Task: estimate the r2SCAN result for an IrSiV₆(110) slab (space group Pm3̄).
Answer: work function 4.1 eV

Task: estimate the r2SCAN result for an ErHSi(021) slab (space group Cmcm).
Answer: work function 4.4 eV